| compound | space group | functional | result |
|---|---|---|---|
| ordered Mg0.125Cd0.625Hg0.25Se | #8 | HSE | average distance between Cd and its 4 nearest neighbours 2.660 angstrom; average distance between Mg and its 4 nearest neighbours 2.595 angstrom |
| ordered Hg0.25Mg0.125Cd0.625Te | #6 | GGA-PBEsol | average distance between Cd and its 4 nearest neighbours 2.813 angstrom; average distance between Mg and its 4 nearest neighbours 2.790 angstrom |
| CdHgZnS3 | #5 | r²SCAN | average distance between Cd and its 4 nearest neighbours 2.656 angstrom |
| Ba4ZnCdAs2Sb2 | Cm | GGA-PBEsol | average distance between Cd and its 4 nearest neighbours 2.887 angstrom; average distance between Zn and its 4 nearest neighbours 2.793 angstrom |
| ordered Cd0.75Hg0.25S | #38 | r²SCAN | average distance between Cd and its 4 nearest neighbours 2.553 angstrom |
| ordered Cd0.4Hg0.6S0.4Se0.6 | #8 | r²SCAN | average distance between Cd and its 4 nearest neighbours 2.619 angstrom; average distance between Hg and its 4 nearest neighbours 2.635 angstrom |